{"formula": "rhombohedral Na2Au3In", "sg": "R-3m, No. 166", "xc": "r2SCAN meta-GGA", "total magnetic moment per atom [Bohr magnetons per atom]": 0.00}
{"formula": "monoclinic Fr2KYCl6", "sg": "C2/m, No. 12", "xc": "r²SCAN0", "formation energy [eV per atom]": -2.51}
{"formula": "tetragonal SrCrO2", "sg": "P4/mmm, No. 123", "xc": "r²SCAN+U+rVV10", "atomic volume [Å³ per atom]": 13.5}
{"formula": "hexagonal Zr3Os4Si2", "sg": "P-62m, No. 189", "xc": "DFT (PBE)", "atomic volume [Å³ per atom]": 16.7}
{"formula": "monoclinic MgNi11", "sg": "C2/m, No. 12", "xc": "r2SCAN meta-GGA", "formation energy [eV per atom]": 0.00}
{"formula": "orthorhombic Ba2(BO3)(NO3)", "sg": "Pmmn, No. 59", "case": "compare: mixture", "xc": "RPBE", "volume V from the Hammer–Hansen–Nørskov functional (RPBE) [Å³ per atom]": 15.89, "energy of formation E_f at the RPBE level [eV per atom]": -1.815}
{"formula": "rhombohedral K2Ba2V3F12", "sg": "R-3, No. 148", "xc": "r²SCAN+U", "atomic volume [Å³ per atom]": 15.6}
{"formula": "orthorhombic Na2LiGaAs2", "sg": "Cmce, No. 64", "xc": "r2SCAN meta-GGA", "density ρ [g/cm3]": 3.67, "E_hull (compound itself excluded from the hull) [meV atom⁻¹]": -71, "cohesive energy [eV per atom]": 2.74}
{"formula": "KTa(BO3)2", "sg": "R-3m", "xc": "HSE06 hybrid DFT", "calculated minimum direct band gap [eV]": 4.60}
{"formula": "monoclinic NaCaTiOsO6", "sg": "P2_1, No. 4", "xc": "r²SCAN+U", "total magnetic moment per atom [Bohr magnetons per atom]": 0.00}
{"formula": "KMn2Cd2As3", "sg": "R3m", "xc": "HSE06 hybrid DFT", "HSE06 band gap [eV]": 0.22}
{"formula": "Mn2Br3Cl3", "sg": "R3", "xc": "HSE06 hybrid DFT", "calculated minimum direct band gap [eV]": 1.03}
{"formula": "monoclinic RbAg3Se2", "sg": "C2/m, No. 12", "xc": "r2SCAN meta-GGA", "total magnetic moment per atom [Bohr magnetons per atom]": 0.00}
{"formula": "NaB2F7", "sg": "C2/c", "xc": "r2SCAN meta-GGA", "density ρ [g/cm3]": 2.01, "E_hull (compound itself excluded from the hull) [meV atom⁻¹]": 0, "cohesive energy [eV per atom]": 5.07}
{"formula": "monoclinic Co2P4O13", "sg": "P2_1/m, No. 11", "xc": "r²SCAN+U", "total magnetic moment per atom [Bohr magnetons per atom]": 0.00}
{"formula": "orthorhombic PdSnF8", "sg": "Imm2, No. 44", "xc": "r²SCAN+rVV10", "atomic volume [Å³ per atom]": 12.5}
{"formula": "GaCrS2", "sg": "R-3m", "xc": "DFT (PBE)", "total magnetic moment per atom [Bohr magnetons per atom]": 0.76}
{"formula": "Na4BiO4Cl", "sg": "C2/m", "xc": "HSE06+D3", "calculated VBM–CBM gap [eV]": 3.17}
{"formula": "orthorhombic NaScGe2O6", "sg": "Pmc2_1, No. 26", "case": "no spin", "xc": "r2SCAN meta-GGA", "formation energy [eV per atom]": -2.31}
{"formula": "rhombohedral Bi2C40(CO3)3", "sg": "R3, No. 146", "xc": "r²SCAN+rVV10", "atomic volume [Å³ per atom]": 9.7}
{"formula": "tetragonal Na2CdGeO4", "sg": "I-4, No. 82", "xc": "HSE06 hybrid DFT", "calculated VBM–CBM gap [eV]": 3.81}
{"formula": "hexagonal BaAgBi", "sg": "P6_3/mmc, No. 194", "xc": "r2SCAN meta-GGA", "calculated VBM–CBM gap [eV]": 0.00}
{"formula": "cubic ordered Cs3Br0.5Cl0.5", "sg": "Fm-3m, No. 225", "xc": "r²SCAN+rVV10", "calculated VBM–CBM gap [eV]": 0.00}
{"formula": "rhombohedral KCu3NiO6", "sg": "R-3m, No. 166", "case": "double counting: following, kelvin: 600", "xc": "PBEsol+DMFT at 600 K, paramagnetic", "paramagnetic DMFT band gap [eV]": 0.0, "effective mass enhancement from dynamical mean-field theory": 2.4, "DMFT-calculated electronic heat capacity coefficient per f.u. [mJ/(mol K²)]": 61.5, "largest long-lived local moment of the paramagnet along a single axis from dynamical mean-field theory [μB]": 0.5, "largest instantaneous local magnetic moment along one axis from DMFT [μB]": 0.89}
{"formula": "triclinic AgNi(SO4)2", "sg": "P-1, No. 2", "xc": "r²SCAN+U", "density ρ [g/cm3]": 4.10, "E_hull (compound itself excluded from the hull) [meV atom⁻¹]": -4}
{"formula": "trigonal PbHfF6", "sg": "P-31c, No. 163", "xc": "HSE06 hybrid DFT", "formation energy [eV per atom]": -3.38}
{"formula": "orthorhombic ThRh", "sg": "Pnma, No. 62", "xc": "r2SCAN meta-GGA", "total magnetic moment per atom [Bohr magnetons per atom]": 0.00}
{"formula": "tetragonal ThMnSi3", "sg": "I4mm, No. 107", "xc": "DFT (PBE)", "total magnetic moment per atom [Bohr magnetons per atom]": 0.00}
{"formula": "Sr2Mn2CP2", "sg": "C2/m", "xc": "r2SCAN meta-GGA", "largest site-resolved magnetic moment [μB]": 3.57, "magnetic polarization J [T]": 0.00, "absolute value of the spin polarization at E_F [%]": 0.0, "lowest energy among non-FM spin configurations, referenced to FM [meV per magnetic atom]": -437}
{"formula": "AgZrF6", "sg": "P-1", "xc": "r2SCAN meta-GGA", "ΔE for F2 release [eV per molecule]": 2.90, "first-stage gravimetric F2 release capacity [%]": 6.1}
{"formula": "hexagonal Cs3AuPb5", "sg": "P6_3/mmc, No. 194", "xc": "r2SCAN meta-GGA", "formation energy [eV per atom]": -0.21}
{"formula": "Y2Pt5Au", "sg": "Pbam", "xc": "r2SCAN meta-GGA", "total magnetic moment per atom [Bohr magnetons per atom]": 0.00}